r²SCAN + spin-orbit coupling run on orthorhombic AlPtPd₁₄ in Amm2 finished: orbital moments (spins along a, Pt) = 0.098 μB, orbital moments (spins along c, Pt) = 0.104 μB